Computed values

orthorhombic antipolar Hf0.5Zr0.5O2 (space group No. 61, Pbca) containing terbium on 6.25% of its cation sites and charge-balancing oxygen vacancies on 1.56% of its O sites, cell and ions relaxed to zero stress, single Hf15Zr15Tb2O63 SQS cell by r2SCAN+rVV10 => O effective coordination number 3.4, average bond length of O 2.143 angstrom
ordered Hf0.5Zr0.5O2 (space group P2_1), Mn replacing Hf, alloy with ordered site occupancies by DD-RSH-CAM (remark: a charge may not be stable; the carriers may be the host's own; this method missed its lab check) => lowest stable charge state -3 e
AlH(CH3)2* → AlH(CH3)* + CH3* on CH3-precovered (6.6 nm⁻²) Al/Co-terminated CoAl(110), A = 0.91 nm² by harmonic transition-state theory on r2SCAN+rVV10//rev-vdW-DF2 (remark: the same calculation in rev-vdW-DF2 missed its lab check on clean surfaces' barriers; the saddle has no imaginary mode on a rigid slab; the energy of spin polarization is rev-vdW-DF2's; the layer rearranges into a higher form than its reference, and a lower one may exist; the slab's lower magnetic state isn't used) => log10 γ (reaction probability per gas-phase collision with the surface, no blocking by the layer, 300 °C) 0.0
monoclinic HfO2 (space group P2_1/c), Si–vacancy defect pair (Si(Hf)–Vac(Hf)), charge -3, C1 symmetry, local vibrational mode: the 3rd highest of 3, mainly a stretch of O-Si by RPBE at r2SCAN's lattice (remark: its lab check passed, but had no case like this; may lie within the host's longitudinal optical band) => wave number within the harmonic approximation 838 cm⁻¹
inward C transport at the C54-TiSi2(131) surface terminated by both Si and Ti, axes a < b < c, 1.4 C atoms/nm², from its most stable site up to 2.15 Å deep to that 2.15 to 4.3 Å deep by r2SCAN+rVV10 + harmonic transition-state theory on rescaled rev-vdW-DF2 geometries and vibrations (remark: not checked against measurements; a host atom moved far off its site) => log₁₀ k (T = 200 °C, k in s⁻¹) -2.5, log₁₀ k (T = 300 °C, k in s⁻¹) 0.2, log₁₀ k (T = 400 °C, k in s⁻¹) 2.1
Se1 Zn1, In–Li defect pair (In(Zn)–Li(Zn)), charge 0, Cs symmetry, local vibrational mode: the 3rd highest of 3, mainly a stretch of Se-Li by PBEsol at r2SCAN's lattice => harmonic vibrational frequency (64-site supercell, single k-point) 348 cm⁻¹
β-Si3N4 (space group P6_3/m), C–vacancy defect pair (C(Si)–Vac(N)), N site surrounded by 3 Si atoms averaging 1.73 Å away, m_tot(q = +2) = 1 μB, m_tot(q = +1) = 0 μB by DFT-HSE06 (remark: one charge is never the lowest (negative U); such barriers missed their lab check, and real ones can be far lower) => classical activation energy for hole capture at charge +1, from the CC diagram 0.23 eV
amorphous gallium-zinc oxide (1:1 Ga:Zn), Ga atom (bonded to 5 O at 1.90 to 2.05 Å), defect-free, melt-quenched sample 4 by r2SCAN with semicore states (remark: such values missed their lab check; a learned potential made the glass) => gallium-71 quadrupolar coupling C_Q 10.7 MHz
bare aluminum (111) substrate, band of the C-C stretch of CH bonded to two C (mixed with the bend of CH bonded to Al and two C; bend of CH bonded to two C and Ru; the 4th highest in wavenumber of 4 such; one mode per cell) at the reacting site after the step RuCp2 → Ru(C5H5)* + C5H5*, simulation cell of 1.1 nm² by rev-vdW-DF2 (remark: not checked against measurements; the product may have lower forms) => surface-normal component of the infrared intensity per cell 0.0 km/mol
non-crystalline In2O3, In atom (with a share of the trapped electrons; neighbours O at 2.16, 2.19, 2.24, 2.28 and 2.30 Å; nearest metal In at 3.06 Å; 2.09 Å from the defect) at an O vacancy with one H 2.8 Å away (charge -1; as H on metal; the missing O was bonded to 4 In; the metals nearest to the vacant site are In at 1.8 Å, In at 2.1 Å, In at 2.1 Å, In at 2.6 Å and In at 3.7 Å) by r2SCAN ΔSCF (remark: not checked against measurements; a learned potential made the glass; it may ionize in a larger cell; metals trap two of the electrons, and in HSE06 such forms are almost never as stable as charge +1; without the cell's charged background, about 0.2 eV higher per unit of positive charge) => In 3d core-level binding energy shift relative to the In average in the defect-free film 0.10 eV
bare Mo(110), band of the in-plane vibration of H bonded to three Mo (mixed with the up-and-down vibration of H bonded to three Mo; the lower in wavenumber of 2 such; one mode per cell) at the reacting site after the step AlHMe2 → AlMe2* + H*, 1.1 nm² cell by r2SCAN+rVV10 (remark: such values missed their lab check in r2SCAN+rVV10; the product may have lower forms) => wave number (harmonic) 679 cm⁻¹, harmonic wavenumber after deuteration (H → D) 484 cm⁻¹
BHBr2 + H2 → BH2Br + HBr (gas-phase protonolysis) by transition-state theory with Eckart tunneling on r2SCAN-D4//ωB97X-D3(BJ) (remark: the same calculation in ωB97M-V missed its lab check on rates) => common logarithm of the high-pressure limiting rate coefficient in cm³ molecule⁻¹ s⁻¹ at 100 °C -26.5, common logarithm of the high-pressure limiting rate coefficient in cm³ molecule⁻¹ s⁻¹ at 200 °C -23.3, common logarithm of the high-pressure limiting rate coefficient in cm³ molecule⁻¹ s⁻¹ at 300 °C -21.3, common logarithm of the high-pressure limiting rate coefficient in cm³ molecule⁻¹ s⁻¹ at 400 °C -19.8
the reaction Al(CH3)2Cl* → Al(CH3)Cl* + CH3* on Al-terminated RuAl(100) precovered with 1.9 chd per nm², 1.61 nm² cell, chd: 1,3-cyclohexadiene by harmonic transition-state theory on rev-vdW-DF2 (remark: this method missed its lab check on clean surfaces' barriers; may be too fast, as any rise to the separated fragments isn't counted) => log10(k_f/s⁻¹) at 200 °C 3.5, log10(k_f/s⁻¹) at 300 °C 5.2, log10(k_f/s⁻¹) at 400 °C 6.5, log10 γ (reaction probability per gas-phase collision with the surface, no blocking by the layer, 300 °C) 0.0
amorphous SiO2 with 4.1 OH per nm², band of the antisymmetric deformation of CH3 bonded to N (2 modes per cell) at the reacting site after the step (O)2Hf(NEtMe)2* + H2O → (O)2Hf(NEtMe)(OH)* + HNEtMe (earlier: Hf(NEtMe)4 binds at O-H and loses NEtMe as HNEtMe, then the grafted group loses NEtMe as HNEtMe to another O-H), 1.5 nm² cell by DFT-PBEsol (remark: not checked against measurements; one small patch, and a learned potential made the glass; the product may have lower forms) => surface-normal component of the infrared intensity per cell 4.1 km/mol
O vacancy with added NH near the a-SiO2/a-InGaZnO4 interface, a-InGaZnO4 side of interface 1, d = 1.3 Å by DFT-HSE06 (remark: one site in one model; a lower structure may be missing; the passivant doesn't stay bonded at the defect; the defect moves or rebonds away from this site; an unsure charge correction; not checked against measurements) => passivation reaction energy (negative if exothermic) exchanging atoms with N2 molecules and H2 molecules, Fermi level at mid-gap of amorphous InGaZnO4 0.82 eV, passivation energy by reaction with NH3 and release of H2, negative if exothermic, Fermi level at midgap of amorphous InGaZnO4 1.94 eV
N adatom on Ir(111) at an initial EtCp coverage of 1.9 nm⁻², A = 1.61 nm² by RPBE//rev-vdW-DF2 (remark: the same calculation in rev-vdW-DF2 missed its lab check on clean surfaces; the clean surface's cell may differ in width) => change in adsorption energy relative to the clean surface (positive = weaker binding) 0.23 eV